Relaxed structures from a DFT study of Al at the coincidence interface of Ir(111) with N-terminated WC-type TaN(0001)

They can include metastable forms and reference structures, such as a clean host or a free molecule. Learned potentials proposed many of the starting structures, and made any amorphous part.

A periodic cell (AlIr92N52Ta39), relaxed in r2SCAN with the first 42 atoms held:
184
Lattice="10.8748 0 0 -5.4374 9.4178 0 -0.4424 0.3898 22.8331" pbc="T T T"
Ta 2.518 2.429 19.241
Ta 5.437 3.144 19.211
Ta 8.373 3.817 19.227
Ta 0.431 4.548 19.25
Ta 3.359 5.335 19.235
Ta 6.307 6.026 19.199
Ta -1.634 6.714 19.235
Ta -3.7 8.926 19.242
Ta 7.546 0.942 19.285
Ta -0.363 1.655 19.287
Ta 1.271 7.481 19.29
Ta 4.24 8.224 19.278
Ta -0.823 9.672 19.267
N 5.052 4.891 20.339
N -2.933 5.482 20.339
N 4.171 2.059 20.404
N 7.041 2.669 20.366
N -0.926 3.288 20.415
N 2.119 4.188 20.413
N -0.013 6.172 20.416
N 3.01 7.044 20.401
N 6.004 7.678 20.366
N -2.02 8.349 20.378
N 9.274 0.473 20.512
N 1.413 1.151 20.454
N 0.789 9.212 20.477
Ir 5.238 0.463 22.201
Ir -0.283 5.341 22.249
Ir -0.427 0.524 22.306
Ir 2.227 0.54 22.324
Ir 7.886 0.484 22.339
Ir 3.841 2.701 22.312
Ir 6.597 2.845 22.31
Ir -1.568 2.986 22.341
Ir 2.414 5.045 22.276
Ir 5.122 5.132 22.324
Ir -3.023 5.276 22.327
Ir 3.671 7.456 22.255
Ir -4.503 7.576 22.338
Ir -1.763 7.695 22.265
Ir 1.035 7.58 22.386
Ir 1.052 2.857 22.463
Ir -1.247 8.75 1.644
Ir 2.859 1.649 1.712
Ir 0.117 1.691 1.719
Ir 5.602 1.654 1.657
Ir 8.314 1.705 1.679
Ir 1.483 4.045 1.703
Ir 4.22 3.992 1.667
Ir 6.934 4.039 1.654
Ir -1.228 4.086 1.686
Ir 2.837 6.345 1.67
Ir -2.61 6.412 1.665
Ir 0.105 6.41 1.677
Ir 5.543 6.358 1.672
Ir -4.001 8.729 1.689
Ir 1.501 8.746 1.679
Ir 4.201 8.727 1.69
Ir 1.485 0.895 3.915
Ir 4.217 0.881 3.878
Ir 6.926 0.887 3.885
Ir 9.629 0.901 3.911
Ir 2.853 3.225 3.878
Ir 5.57 3.232 3.882
Ir 0.117 3.263 3.913
Ir 8.277 3.25 3.885
Ir -1.242 5.613 3.902
Ir 1.488 5.588 3.907
Ir 4.195 5.577 3.894
Ir 6.917 5.592 3.894
Ir 2.846 7.947 3.878
Ir 5.547 7.947 3.909
Ir -2.586 7.959 3.889
Ir 0.138 7.96 3.911
Ir 2.849 0.107 6.106
Ir -1.245 2.476 6.137
Ir 1.472 2.465 6.127
Ir 4.207 2.456 6.123
Ir 6.925 2.46 6.128
Ir -2.61 4.821 6.116
Ir 0.111 4.816 6.145
Ir 2.83 4.802 6.122
Ir 5.559 4.796 6.122
Ir 4.201 7.147 6.104
Ir -3.953 7.168 6.098
Ir -1.235 7.168 6.114
Ir 1.481 7.159 6.12
Ir -5.32 9.518 6.093
Ir 0.137 9.516 6.126
Ir 2.842 9.508 6.118
Ir 0.071 1.675 8.314
Ir 2.837 1.698 8.338
Ir 1.465 4.038 8.338
Ir 6.919 4.023 8.335
Ir 2.836 6.321 8.342
Ir 5.585 6.335 8.328
Ir -2.55 6.429 8.342
Ir 0.14 6.388 8.342
Ir 4.214 8.689 8.304
Ir -3.948 8.763 8.297
Ir -1.193 8.772 8.327
Ir 8.247 1.647 8.351
Ir 5.578 1.661 8.352
Ir 4.192 3.988 8.353
Ir 1.499 8.651 8.38
Ir -1.24 4.077 8.493
Ir -2.536 8.101 10.444
Ir 9.568 0.77 10.463
Ir 1.423 0.931 10.451
Ir 4.202 1.069 10.505
Ir 7.94 3.067 10.523
Ir 2.624 3.311 10.53
Ir 4.392 5.397 10.522
Ir 7.106 5.621 10.527
Ir -1.038 5.979 10.547
Ir 2.958 7.724 10.466
Ir 5.619 7.924 10.452
Ir 6.857 0.636 10.552
Al -0.16 3.155 10.556
N 0.007 6.244 12.233
N 4.245 1.929 12.293
N 7.141 2.697 12.305
N -0.687 3.347 12.345
N 2.092 4.08 12.285
N 5.023 4.805 12.298
N -2.945 5.537 12.339
N 2.919 7.082 12.326
N 0.894 9.218 12.283
N 9.296 0.513 12.414
N 1.277 1.167 12.416
N 5.849 7.79 12.418
N -2.131 8.408 12.367
Ta 3.357 5.329 13.44
Ta 1.234 7.488 13.434
Ta 7.558 0.986 13.485
Ta -0.38 1.715 13.546
Ta 2.569 2.42 13.47
Ta 5.467 3.136 13.47
Ta 8.431 3.845 13.472
Ta 0.467 4.609 13.488
Ta 6.272 6.027 13.469
Ta -1.637 6.728 13.464
Ta 4.178 8.208 13.527
Ta -3.726 8.928 13.537
Ta -0.807 9.646 13.45
N 5.044 4.834 14.945
N 9.215 0.48 15.006
N 1.292 1.209 15.003
N 4.211 1.927 14.954
N 7.142 2.646 14.958
N -0.803 3.372 14.988
N 2.132 4.114 14.952
N -2.893 5.53 14.954
N 0.028 6.28 14.954
N 2.944 7.004 14.968
N 5.877 7.717 14.992
N -2.058 8.441 14.976
N 0.85 9.173 14.954
Ta 5.462 3.132 16.346
Ta 7.552 0.956 16.384
Ta -0.388 1.681 16.401
Ta 2.539 2.415 16.367
Ta 8.394 3.849 16.36
Ta 0.445 4.585 16.364
Ta 3.367 5.313 16.351
Ta 6.3 6.029 16.35
Ta -1.641 6.752 16.357
Ta 1.277 7.483 16.365
Ta 4.203 8.204 16.389
Ta -3.731 8.929 16.382
Ta -0.809 9.654 16.364
N 5.032 4.83 17.732
N -2.897 5.539 17.737
N 9.234 0.469 17.813
N 1.293 1.202 17.78
N 4.205 1.931 17.762
N 7.13 2.629 17.758
N -0.812 3.361 17.773
N 2.106 4.109 17.758
N 0.03 6.27 17.774
N 2.937 7.004 17.776
N 5.888 7.722 17.761
N -2.047 8.449 17.762
N 0.86 9.169 17.803

A periodic cell (Ir93N52Ta39), relaxed in r2SCAN with the first 42 atoms held:
184
Lattice="10.8748 0 0 -5.4374 9.4178 0 -0.4424 0.3898 22.8331" pbc="T T T"
Ta 2.518 2.429 19.241
Ta 5.437 3.144 19.211
Ta 8.373 3.817 19.227
Ta 0.431 4.548 19.25
Ta 3.359 5.335 19.235
Ta 6.307 6.026 19.199
Ta -1.634 6.714 19.235
Ta -3.7 8.926 19.242
Ta 7.546 0.942 19.285
Ta -0.363 1.655 19.287
Ta 1.271 7.481 19.29
Ta 4.24 8.224 19.278
Ta -0.823 9.672 19.267
N 5.052 4.891 20.339
N -2.933 5.482 20.339
N 4.171 2.059 20.404
N 7.041 2.669 20.366
N -0.926 3.288 20.415
N 2.119 4.188 20.413
N -0.013 6.172 20.416
N 3.01 7.044 20.401
N 6.004 7.678 20.366
N -2.02 8.349 20.378
N 9.274 0.473 20.512
N 1.413 1.151 20.454
N 0.789 9.212 20.477
Ir 5.238 0.463 22.201
Ir -0.283 5.341 22.249
Ir -0.427 0.524 22.306
Ir 2.227 0.54 22.324
Ir 7.886 0.484 22.339
Ir 3.841 2.701 22.312
Ir 6.597 2.845 22.31
Ir -1.568 2.986 22.341
Ir 2.414 5.045 22.276
Ir 5.122 5.132 22.324
Ir -3.023 5.276 22.327
Ir 3.671 7.456 22.255
Ir -4.503 7.576 22.338
Ir -1.763 7.695 22.265
Ir 1.035 7.58 22.386
Ir 1.052 2.857 22.463
Ir -1.247 8.753 1.645
Ir 0.118 1.695 1.721
Ir 2.86 1.653 1.712
Ir 5.602 1.657 1.658
Ir 8.314 1.708 1.679
Ir 1.485 4.05 1.704
Ir 4.22 3.994 1.667
Ir 6.936 4.04 1.653
Ir -1.227 4.09 1.685
Ir 2.836 6.35 1.668
Ir -2.61 6.415 1.665
Ir 0.105 6.415 1.679
Ir 5.536 6.364 1.665
Ir -4 8.736 1.691
Ir 1.5 8.75 1.68
Ir 4.2 8.731 1.686
Ir 1.486 0.903 3.92
Ir 4.219 0.888 3.879
Ir 6.928 0.893 3.885
Ir 9.631 0.904 3.909
Ir 2.854 3.233 3.883
Ir 5.571 3.24 3.884
Ir 0.119 3.27 3.907
Ir 8.275 3.259 3.887
Ir -1.245 5.62 3.903
Ir 1.492 5.595 3.909
Ir 4.2 5.586 3.888
Ir 6.912 5.602 3.884
Ir 5.548 7.949 3.901
Ir -2.587 7.965 3.889
Ir 0.14 7.967 3.911
Ir 2.851 7.954 3.879
Ir 0.127 0.117 6.101
Ir 2.855 0.118 6.107
Ir 5.577 0.106 6.129
Ir -1.244 2.476 6.123
Ir 1.478 2.476 6.129
Ir 4.208 2.465 6.124
Ir 6.921 2.466 6.125
Ir -2.604 4.826 6.125
Ir 0.12 4.833 6.127
Ir 2.834 4.817 6.129
Ir 5.561 4.806 6.119
Ir -3.946 7.177 6.101
Ir -1.23 7.184 6.112
Ir 1.487 7.17 6.12
Ir 4.207 7.163 6.107
Ir 2.845 9.515 6.12
Ir 0.073 1.697 8.321
Ir 2.839 1.706 8.334
Ir 8.239 1.661 8.338
Ir 6.896 4.028 8.342
Ir 5.579 6.346 8.324
Ir -2.55 6.444 8.336
Ir 0.145 6.402 8.335
Ir 4.219 8.707 8.303
Ir -3.94 8.769 8.3
Ir -1.188 8.782 8.336
Ir 5.579 1.673 8.356
Ir 4.181 4.002 8.35
Ir -1.289 4.089 8.371
Ir 1.433 4.052 8.366
Ir 2.837 6.338 8.357
Ir 1.498 8.668 8.386
Ir -2.524 8.094 10.446
Ir 9.579 0.809 10.47
Ir 1.424 0.948 10.456
Ir 4.205 1.08 10.503
Ir 7.994 3.106 10.536
Ir -0.104 3.264 10.499
Ir 2.656 3.325 10.527
Ir 4.398 5.413 10.517
Ir 7.111 5.639 10.529
Ir -1.016 5.897 10.524
Ir 2.985 7.78 10.482
Ir 5.641 7.928 10.452
Ir 6.872 0.656 10.561
N -0.003 6.261 12.234
N 4.249 1.924 12.299
N 7.14 2.682 12.294
N 2.147 4.061 12.302
N 5.02 4.808 12.301
N -2.945 5.538 12.343
N 2.915 7.076 12.319
N 0.891 9.21 12.281
N 9.29 0.511 12.416
N 1.296 1.156 12.422
N -0.715 3.306 12.38
N 5.852 7.781 12.418
N -2.126 8.403 12.366
Ta 0.463 4.603 13.446
Ta 3.359 5.331 13.447
Ta 1.237 7.485 13.433
Ta -0.806 9.64 13.448
Ta 7.549 0.975 13.484
Ta 2.571 2.407 13.479
Ta 5.472 3.135 13.472
Ta 8.409 3.84 13.481
Ta 6.269 6.015 13.475
Ta -1.643 6.717 13.465
Ta 4.18 8.204 13.527
Ta -3.729 8.914 13.543
Ta -0.377 1.686 13.558
N 2.124 4.109 14.948
N 5.042 4.83 14.949
N 0.025 6.261 14.944
N 9.215 0.473 15.009
N 1.292 1.199 15.007
N 4.211 1.921 14.956
N 7.138 2.64 14.96
N -0.809 3.362 14.988
N -2.896 5.523 14.958
N 2.94 6.999 14.966
N 5.874 7.713 14.994
N -2.06 8.432 14.976
N 0.847 9.166 14.953
Ta 5.46 3.128 16.348
Ta 7.55 0.95 16.385
Ta -0.39 1.678 16.405
Ta 2.537 2.41 16.369
Ta 8.393 3.844 16.362
Ta 0.443 4.577 16.358
Ta 3.364 5.309 16.351
Ta 6.298 6.024 16.353
Ta -1.643 6.745 16.356
Ta 1.275 7.477 16.363
Ta 4.201 8.2 16.39
Ta -3.731 8.923 16.384
Ta -0.81 9.649 16.364
N 5.031 4.828 17.732
N -2.897 5.535 17.738
N 9.233 0.466 17.814
N 1.293 1.2 17.781
N 4.205 1.927 17.762
N 7.129 2.625 17.759
N -0.811 3.359 17.772
N 2.103 4.106 17.756
N 0.029 6.265 17.771
N 2.935 7 17.775
N 5.886 7.72 17.762
N -2.047 8.445 17.762
N 0.859 9.165 17.802

A slab (AlIr92N52Ta39), relaxed in r2SCAN with the first 42 atoms held:
184
Lattice="10.8748 0 0 -5.4374 9.4178 0 0 0 33.91" pbc="T T F"
Ta 2.518 2.429 13.333
Ta 5.437 3.144 13.303
Ta 8.373 3.817 13.319
Ta 0.431 4.548 13.342
Ta 3.359 5.335 13.327
Ta 6.307 6.026 13.291
Ta -1.634 6.714 13.327
Ta -3.7 8.926 13.334
Ta 4.614 0.254 13.359
Ta 7.546 0.942 13.377
Ta -0.363 1.655 13.379
Ta 1.271 7.481 13.382
Ta 4.24 8.224 13.37
N 5.052 4.891 14.431
N -2.933 5.482 14.431
N 1.413 1.151 14.546
N 4.171 2.059 14.496
N 7.041 2.669 14.458
N -0.926 3.288 14.507
N 2.119 4.188 14.505
N -0.013 6.172 14.508
N 3.01 7.044 14.493
N 6.004 7.678 14.458
N -2.02 8.349 14.47
N 9.274 0.473 14.604
N 0.789 9.212 14.569
Ir 5.238 0.463 16.293
Ir -0.283 5.341 16.341
Ir 3.671 7.456 16.347
Ir 2.227 0.54 16.417
Ir 7.886 0.484 16.431
Ir 10.448 0.524 16.398
Ir 3.841 2.701 16.404
Ir 6.597 2.845 16.402
Ir -1.568 2.986 16.433
Ir 2.414 5.045 16.368
Ir 5.122 5.132 16.416
Ir -3.023 5.276 16.419
Ir 6.372 7.576 16.43
Ir -1.763 7.695 16.357
Ir 1.035 7.58 16.478
Ir 1.052 2.857 16.555
N 9.226 0.483 6.527
N 1.279 1.205 6.517
N 4.205 1.928 6.51
N 7.135 2.653 6.512
N -0.811 3.379 6.517
N 2.118 4.103 6.511
N 5.044 4.825 6.499
N -2.903 5.55 6.502
N 0.025 6.276 6.518
N 2.954 7.001 6.521
N 5.879 7.723 6.51
N -2.07 8.447 6.513
N 0.858 9.174 6.527
Ta 4.619 0.231 7.511
Ta 7.551 0.958 7.52
Ta -0.394 1.684 7.52
Ta 2.531 2.405 7.506
Ta 5.458 3.126 7.494
Ta 8.393 3.853 7.498
Ta 0.45 4.579 7.508
Ta 3.373 5.303 7.5
Ta 6.297 6.027 7.487
Ta -1.647 6.752 7.499
Ta 1.284 7.479 7.519
Ta 4.206 8.209 7.516
Ta -3.747 8.929 7.505
N 9.227 0.471 9.108
N 1.276 1.196 9.098
N 4.204 1.915 9.089
N 7.136 2.632 9.09
N -0.809 3.36 9.096
N 2.111 4.094 9.09
N 5.038 4.82 9.076
N -2.897 5.538 9.078
N 0.032 6.268 9.096
N 2.949 7.003 9.1
N 5.878 7.726 9.088
N -2.06 8.442 9.091
N 0.866 9.162 9.107
Ta 5.459 3.126 10.446
Ta 6.299 6.028 10.439
Ta 4.627 0.231 10.468
Ta 7.555 0.95 10.481
Ta -0.391 1.675 10.481
Ta 2.531 2.406 10.462
Ta 8.392 3.844 10.452
Ta 0.442 4.574 10.465
Ta 3.365 5.307 10.454
Ta -1.644 6.749 10.454
Ta 1.28 7.477 10.481
Ta 4.209 8.203 10.474
Ta -3.735 8.926 10.46
N 5.034 4.829 11.832
N -2.899 5.535 11.834
N 9.237 0.465 11.908
N 1.288 1.196 11.873
N 4.203 1.928 11.863
N 7.131 2.625 11.857
N -0.815 3.352 11.87
N 2.102 4.104 11.86
N 0.028 6.265 11.88
N 2.942 7.003 11.88
N 5.889 7.721 11.853
N -2.051 8.447 11.861
N 0.861 9.167 11.909
Ir 2.421 2.053 18.636
Ir 5.156 2.053 18.586
Ir 7.865 2.096 18.607
Ir 1.047 4.442 18.622
Ir 3.786 4.391 18.593
Ir 6.496 4.43 18.589
Ir -1.672 4.474 18.61
Ir 2.401 6.744 18.591
Ir -3.053 6.801 18.592
Ir -0.339 6.805 18.605
Ir 5.099 6.753 18.592
Ir -4.439 9.129 18.622
Ir -1.695 9.15 18.57
Ir 1.054 9.144 18.603
Ir 3.757 9.12 18.61
Ir -0.323 2.084 18.652
Ir 1.046 1.29 20.85
Ir 3.767 1.275 20.807
Ir 6.479 1.279 20.813
Ir 9.195 1.284 20.829
Ir 2.408 3.634 20.808
Ir 5.123 3.632 20.826
Ir 7.841 3.642 20.826
Ir -0.312 3.658 20.831
Ir -1.679 6.008 20.828
Ir 1.047 5.995 20.826
Ir 3.756 5.988 20.81
Ir 6.477 5.996 20.825
Ir 2.396 8.347 20.808
Ir 5.104 8.346 20.824
Ir -3.035 8.352 20.823
Ir -0.316 8.354 20.829
Ir 5.127 0.497 23.042
Ir 7.841 0.496 23.044
Ir 3.773 2.863 23.031
Ir 9.182 2.862 23.037
Ir 2.392 5.213 23.042
Ir 5.117 5.202 23.048
Ir 6.481 7.547 23.034
Ir 3.763 7.558 23.035
Ir 2.409 0.51 23.059
Ir 10.558 0.495 23.071
Ir 1.049 2.858 23.064
Ir 6.477 2.857 23.05
Ir -0.315 5.206 23.059
Ir 7.844 5.218 23.052
Ir -1.684 7.578 23.062
Ir 1.038 7.567 23.067
Ir -0.293 2.066 25.24
Ir 7.821 2.071 25.232
Ir -1.658 4.42 25.23
Ir -3.029 6.801 25.235
Ir 5.111 6.762 25.229
Ir 3.765 9.132 25.227
Ir -4.385 9.158 25.241
Ir 2.409 2.075 25.252
Ir 5.113 2.08 25.273
Ir 3.766 4.413 25.271
Ir 6.453 4.41 25.293
Ir 1.042 4.462 25.283
Ir -0.317 6.784 25.285
Ir 2.356 6.773 25.271
Ir -1.644 9.121 25.288
Ir 1.012 9.1 25.281
Ir 3.777 1.262 27.396
Ir 6.44 1.275 27.382
Ir 9.17 1.283 27.42
Ir -0.291 3.636 27.399
Ir 7.889 3.604 27.388
Ir 2.39 3.667 27.392
Ir -1.806 5.924 27.378
Ir 3.727 5.961 27.379
Ir 6.471 6.056 27.388
Ir 5.1 8.322 27.42
Ir -3.032 8.376 27.401
Ir 2.503 8.407 27.381
Al 0.989 1.256 27.514

A slab (AlIr92N52Ta39), relaxed in r2SCAN with the first 42 atoms held:
184
Lattice="10.8748 0 0 -5.4374 9.4178 0 0 0 33.91" pbc="T T F"
Ta 2.518 2.429 13.333
Ta 5.437 3.144 13.303
Ta 8.373 3.817 13.319
Ta 0.431 4.548 13.342
Ta 3.359 5.335 13.327
Ta 6.307 6.026 13.291
Ta -1.634 6.714 13.327
Ta -3.7 8.926 13.334
Ta 4.614 0.254 13.359
Ta 7.546 0.942 13.377
Ta -0.363 1.655 13.379
Ta 1.271 7.481 13.382
Ta 4.24 8.224 13.37
N 5.052 4.891 14.431
N -2.933 5.482 14.431
N 1.413 1.151 14.546
N 4.171 2.059 14.496
N 7.041 2.669 14.458
N -0.926 3.288 14.507
N 2.119 4.188 14.505
N -0.013 6.172 14.508
N 3.01 7.044 14.493
N 6.004 7.678 14.458
N -2.02 8.349 14.47
N 9.274 0.473 14.604
N 0.789 9.212 14.569
Ir 5.238 0.463 16.293
Ir -0.283 5.341 16.341
Ir 3.671 7.456 16.347
Ir 2.227 0.54 16.417
Ir 7.886 0.484 16.431
Ir 10.448 0.524 16.398
Ir 3.841 2.701 16.404
Ir 6.597 2.845 16.402
Ir -1.568 2.986 16.433
Ir 2.414 5.045 16.368
Ir 5.122 5.132 16.416
Ir -3.023 5.276 16.419
Ir 6.372 7.576 16.43
Ir -1.763 7.695 16.357
Ir 1.035 7.58 16.478
Ir 1.052 2.857 16.555
N 9.226 0.483 6.527
N 1.279 1.205 6.517
N 4.205 1.928 6.51
N 7.135 2.653 6.512
N -0.811 3.379 6.517
N 2.118 4.103 6.511
N 5.044 4.825 6.499
N -2.903 5.55 6.502
N 0.025 6.276 6.518
N 2.954 7.001 6.521
N 5.879 7.723 6.51
N -2.07 8.447 6.513
N 0.858 9.174 6.527
Ta 4.619 0.231 7.511
Ta 7.551 0.958 7.52
Ta -0.394 1.684 7.52
Ta 2.531 2.405 7.506
Ta 5.458 3.126 7.494
Ta 8.393 3.853 7.498
Ta 0.45 4.579 7.508
Ta 3.373 5.303 7.5
Ta 6.297 6.027 7.487
Ta -1.647 6.752 7.499
Ta 1.284 7.479 7.519
Ta 4.206 8.209 7.516
Ta -3.747 8.929 7.505
N 9.227 0.471 9.109
N 1.276 1.196 9.099
N 4.204 1.915 9.089
N 7.136 2.632 9.09
N -0.809 3.36 9.096
N 2.111 4.094 9.09
N 5.038 4.82 9.076
N -2.897 5.538 9.078
N 0.032 6.268 9.096
N 2.949 7.003 9.1
N 5.878 7.726 9.088
N -2.06 8.442 9.091
N 0.866 9.162 9.107
Ta 5.459 3.126 10.446
Ta 6.299 6.028 10.439
Ta 4.627 0.231 10.468
Ta 7.555 0.95 10.481
Ta -0.391 1.675 10.481
Ta 2.531 2.406 10.462
Ta 8.392 3.844 10.452
Ta 0.442 4.574 10.465
Ta 3.365 5.307 10.454
Ta -1.644 6.749 10.454
Ta 1.28 7.477 10.481
Ta 4.209 8.203 10.474
Ta -3.736 8.926 10.46
N 5.034 4.828 11.832
N -2.899 5.535 11.834
N 9.237 0.465 11.908
N 1.288 1.197 11.873
N 4.203 1.928 11.863
N 7.131 2.625 11.857
N -0.815 3.352 11.87
N 2.103 4.104 11.86
N 0.028 6.265 11.88
N 2.942 7.003 11.881
N 5.889 7.721 11.854
N -2.052 8.447 11.861
N 0.86 9.168 11.909
Ir 2.425 2.053 18.639
Ir 5.155 2.053 18.593
Ir 7.864 2.094 18.606
Ir 1.047 4.442 18.623
Ir 3.784 4.391 18.592
Ir 6.494 4.428 18.582
Ir -1.671 4.473 18.61
Ir 2.4 6.744 18.589
Ir -3.052 6.805 18.59
Ir -0.339 6.806 18.604
Ir 5.099 6.754 18.589
Ir -4.439 9.127 18.622
Ir -1.693 9.149 18.572
Ir 1.051 9.144 18.603
Ir 3.757 9.118 18.611
Ir -0.323 2.084 18.652
Ir 1.046 1.291 20.84
Ir 3.77 1.274 20.821
Ir 6.482 1.276 20.824
Ir 9.195 1.286 20.826
Ir 2.411 3.636 20.81
Ir 5.129 3.637 20.821
Ir 7.841 3.645 20.813
Ir -0.312 3.66 20.832
Ir -1.68 6.006 20.828
Ir 1.048 5.995 20.827
Ir 3.758 5.988 20.808
Ir 6.478 5.997 20.809
Ir -3.035 8.347 20.825
Ir -0.315 8.348 20.837
Ir 2.396 8.346 20.807
Ir 5.104 8.345 20.829
Ir 2.423 0.517 23.042
Ir 7.836 0.5 23.033
Ir 6.483 2.858 23.047
Ir 2.394 5.216 23.041
Ir 5.121 5.191 23.024
Ir 7.837 5.216 23.044
Ir 3.762 7.559 23.033
Ir 6.481 7.562 23.049
Ir 5.132 0.491 23.054
Ir 10.562 0.501 23.064
Ir 1.054 2.857 23.062
Ir 3.765 2.861 23.05
Ir 9.194 2.856 23.055
Ir -0.315 5.206 23.06
Ir -1.686 7.577 23.065
Ir 1.042 7.565 23.071
Ir -0.302 2.065 25.234
Ir 7.815 2.05 25.235
Ir -1.665 4.44 25.232
Ir 5.108 6.773 25.224
Ir -4.404 9.137 25.245
Ir 3.769 9.118 25.223
Ir 2.423 2.07 25.252
Ir 5.126 2.067 25.289
Ir 3.769 4.426 25.26
Ir 6.44 4.41 25.264
Ir 1.043 4.473 25.279
Ir -3.033 6.8 25.255
Ir -0.32 6.786 25.287
Ir 2.362 6.782 25.294
Ir -1.643 9.114 25.286
Ir 1.028 9.09 25.297
Ir 3.782 1.267 27.378
Ir 6.466 1.261 27.382
Ir 9.205 1.341 27.42
Ir 1.065 1.355 27.422
Ir -0.346 3.623 27.392
Ir 7.865 3.61 27.387
Ir 2.428 3.683 27.373
Ir -1.835 5.929 27.388
Ir 3.76 5.949 27.401
Ir 6.399 6.003 27.392
Ir -3.077 8.329 27.404
Ir 2.615 8.363 27.403
Al 5.193 8.412 27.521

A slab (AlIr92N52Ta39), relaxed in r2SCAN with the first 42 atoms held:
184
Lattice="10.8748 0 0 -5.4374 9.4178 0 0 0 33.91" pbc="T T F"
Ta 2.518 2.429 13.333
Ta 5.437 3.144 13.303
Ta 8.373 3.817 13.319
Ta 0.431 4.548 13.342
Ta 3.359 5.335 13.327
Ta 6.307 6.026 13.291
Ta -1.634 6.714 13.327
Ta -3.7 8.926 13.334
Ta 4.614 0.254 13.359
Ta 7.546 0.942 13.377
Ta -0.363 1.655 13.379
Ta 1.271 7.481 13.382
Ta 4.24 8.224 13.37
N 5.052 4.891 14.431
N -2.933 5.482 14.431
N 1.413 1.151 14.546
N 4.171 2.059 14.496
N 7.041 2.669 14.458
N -0.926 3.288 14.507
N 2.119 4.188 14.505
N -0.013 6.172 14.508
N 3.01 7.044 14.493
N 6.004 7.678 14.458
N -2.02 8.349 14.47
N 9.274 0.473 14.604
N 0.789 9.212 14.569
Ir 5.238 0.463 16.293
Ir -0.283 5.341 16.341
Ir 3.671 7.456 16.347
Ir 2.227 0.54 16.417
Ir 7.886 0.484 16.431
Ir 10.448 0.524 16.398
Ir 3.841 2.701 16.404
Ir 6.597 2.845 16.402
Ir -1.568 2.986 16.433
Ir 2.414 5.045 16.368
Ir 5.122 5.132 16.416
Ir -3.023 5.276 16.419
Ir 6.372 7.576 16.43
Ir -1.763 7.695 16.357
Ir 1.035 7.58 16.478
Ir 1.052 2.857 16.555
N 9.226 0.483 6.527
N 1.279 1.205 6.516
N 4.205 1.928 6.509
N 7.135 2.653 6.511
N -0.811 3.379 6.516
N 2.118 4.103 6.51
N 5.044 4.825 6.498
N -2.903 5.55 6.501
N 0.025 6.276 6.518
N 2.954 7.001 6.52
N 5.879 7.722 6.51
N -2.07 8.447 6.513
N 0.858 9.174 6.527
Ta 4.619 0.231 7.51
Ta 7.551 0.958 7.519
Ta -0.394 1.684 7.519
Ta 2.531 2.405 7.505
Ta 5.458 3.126 7.493
Ta 8.393 3.853 7.498
Ta 0.45 4.579 7.507
Ta 3.373 5.303 7.499
Ta 6.297 6.027 7.486
Ta -1.647 6.752 7.498
Ta 1.284 7.479 7.518
Ta 4.206 8.209 7.516
Ta -3.747 8.929 7.504
N 9.227 0.471 9.108
N 1.276 1.196 9.098
N 4.204 1.915 9.088
N 7.136 2.632 9.089
N -0.809 3.36 9.096
N 2.112 4.094 9.09
N 5.038 4.82 9.075
N -2.897 5.538 9.078
N 0.032 6.267 9.096
N 2.949 7.003 9.1
N 5.878 7.726 9.087
N -2.06 8.442 9.09
N 0.866 9.162 9.107
Ta 5.459 3.126 10.446
Ta 6.299 6.028 10.439
Ta 4.627 0.231 10.467
Ta 7.555 0.95 10.48
Ta -0.391 1.675 10.48
Ta 2.531 2.406 10.462
Ta 8.392 3.844 10.452
Ta 0.442 4.574 10.464
Ta 3.365 5.307 10.454
Ta -1.644 6.749 10.454
Ta 1.28 7.477 10.48
Ta 4.209 8.203 10.474
Ta -3.735 8.926 10.46
N 5.034 4.829 11.832
N -2.899 5.535 11.834
N 9.237 0.465 11.908
N 1.288 1.196 11.873
N 4.203 1.928 11.863
N 7.131 2.625 11.857
N -0.815 3.352 11.87
N 2.103 4.104 11.86
N 0.027 6.265 11.88
N 2.942 7.003 11.88
N 5.889 7.721 11.853
N -2.052 8.447 11.861
N 0.861 9.168 11.909
Ir 2.418 2.05 18.649
Ir 5.153 2.052 18.586
Ir 7.867 2.092 18.604
Ir 1.046 4.44 18.624
Ir 3.782 4.388 18.593
Ir 6.494 4.427 18.58
Ir -1.67 4.474 18.611
Ir 2.401 6.743 18.59
Ir -3.052 6.803 18.591
Ir -0.338 6.805 18.603
Ir 5.098 6.753 18.59
Ir -4.438 9.128 18.621
Ir -1.696 9.149 18.572
Ir 1.054 9.143 18.602
Ir 3.757 9.118 18.611
Ir -0.321 2.085 18.653
Ir 3.772 1.273 20.817
Ir 6.482 1.279 20.812
Ir 9.19 1.284 20.828
Ir 2.412 3.638 20.819
Ir 5.132 3.634 20.812
Ir 7.84 3.643 20.814
Ir -0.313 3.661 20.834
Ir -1.68 6.006 20.829
Ir 1.047 5.996 20.826
Ir 3.76 5.988 20.812
Ir 6.478 5.993 20.812
Ir -3.032 8.347 20.826
Ir 2.397 8.346 20.816
Ir 5.103 8.34 20.823
Ir -0.314 8.351 20.829
Ir 1.042 1.286 20.853
Ir 5.122 0.5 23.032
Ir 10.576 0.505 23.036
Ir 3.768 2.858 23.043
Ir 6.482 2.856 23.046
Ir 2.394 5.205 23.032
Ir 5.121 5.202 23.043
Ir 7.841 5.213 23.045
Ir 3.761 7.557 23.04
Ir 6.482 7.556 23.047
Ir 2.417 0.505 23.063
Ir 7.842 0.492 23.05
Ir 1.052 2.862 23.068
Ir 9.194 2.852 23.052
Ir -0.312 5.208 23.062
Ir -1.677 7.576 23.065
Ir 1.042 7.566 23.07
Ir -0.31 2.059 25.225
Ir -1.657 4.431 25.233
Ir -3.016 6.792 25.239
Ir -4.397 9.141 25.225
Ir 3.753 9.123 25.233
Ir 7.814 2.043 25.259
Ir 2.415 2.073 25.256
Ir 5.119 2.069 25.262
Ir 3.761 4.421 25.26
Ir 6.45 4.405 25.282
Ir 1.046 4.467 25.289
Ir -0.307 6.787 25.288
Ir 2.359 6.779 25.278
Ir 5.09 6.766 25.255
Ir -1.633 9.118 25.291
Ir 1.025 9.091 25.29
Ir 1.041 1.283 27.416
Ir 3.799 1.293 27.385
Ir 6.424 1.303 27.39
Ir 9.228 1.322 27.418
Ir -0.331 3.611 27.392
Ir 7.873 3.6 27.395
Ir 2.429 3.668 27.381
Ir -1.794 5.926 27.368
Ir 3.751 5.928 27.386
Ir 6.461 6.04 27.394
Ir -3.069 8.346 27.394
Al 2.514 8.409 27.383
Ir 5.162 8.352 27.416
